Compound	Symmetry	Case	Theory	Remark	Calculated E_g [eV]
tetragonal Ga2SiSe	I-42d, #122	+1% (100) biaxial strain	hybrid DFT (HSE06)	-	1.67
tetragonal CoNi2Ga	P4/mmm, #123	uniaxial ε_[001] = -3%, ε_⊥ = 0	hybrid DFT (HSE06)	-	0.00
tetragonal KCuO	I4/mmm, #139	-	hybrid DFT (HSE06)	-	2.84
monoclinic PNO	Cc, #9	-	HSE12s	-	6.96
tetragonal Fe5Al4Si	P4/mmm, #123	-3% (110) biaxial strain	hybrid DFT (HSE06)	doubtful: the cell isn't fully relaxed	0.00
tetragonal LiLaTiO4	P4/nmm, #129	-	hybrid DFT (HSE06)	-	4.04
tetragonal Tl2NaInF6	I4/m, #87	-	revPBE0	-	6.37
hexagonal TiNi2Ge	P63/mmc, #194	-	GAM	-	0.00
rhombohedral CdHfN2	R-3m, #166	keeping the MgHfN2 lattice	DFT (PBEsol)	-	1.96
Mg4STe3	Amm2	-	B1WC	-	2.51
trigonal Cs2La2SSe3	P3m1, #156	+1.5% (0001) biaxial strain, out-of-plane dimension fixed	BLYP	-	2.41
two-layer pseudowollastonite (CaSiO3)	-	-	revPBE0	-	7.45
monoclinic Zr2VCN	C2, #5	-	hybrid DFT (HSE06)	-	0.00
hexagonal LaIrNi	P-6m2, #187	-	hybrid DFT (HSE06)	-	0.00
CdSnAsSb	R3m	+1.5% uniaxial strain along [0001]	DFT (r2SCAN)	-	0.00
hexagonal Cu3O	P6322, #182	-	SG4	-	0.00
9R perovskite BaSiO3	-	-3% axial strain in the [1-100] direction	DFT (PBEsol)	-	3.85
Zn4HgO5	I4/m	-	hybrid DFT (HSE06)	doubtful	0.85
SrSi4O9	C2	-	DSH	-	8.74
monoclinic InAl2GaAsP3	Pm, #6	-	revPBE0	-	2.75
monoclinic ThSe2Cl2	C2/m, #12	-3% (001) biaxial strain	N12	-	1.13
rhombohedral NaNCO	R-3, #148	keeping the AgNCO lattice	AM05	-	4.98
tetragonal V2PtGa	P4/mmm, #123	-	DFT (r2SCAN)	-	0.00
tetragonal Ba3Ti2S7	I4/mmm, #139	under 2 GPa pressure	hybrid DFT (HSE06)	doubtful	0.58
SnV3C2Ge2	Pmm2	-	optB88-vdW	-	0.00
rhombohedral NiMoO3	R-3, #148	-1% (0001) biaxial strain	r2SCAN+rVV10	-	0.00
rhombohedral KRhSe2	R-3m, #166	keeping the RbRhSe2 lattice	hybrid DFT (HSE06)	-	1.77
Mo2CuGa	Pmmm	on the lattice of V2CuGa	DFT-LDA	-	0.00
SrCa3Te3S	Amm2	-	hybrid DFT (HSE06)	-	2.28
monoclinic CdTe5	P2/m, #10	-	DFT (PBEsol)	-	0.00
NiPt5Co2	I4/mmm	-	hybrid DFT (HSE06)	-	0.00
rhombohedral MgPb2Sn2Se5	R3m, #160	-	optB86b-vdW	-	0.00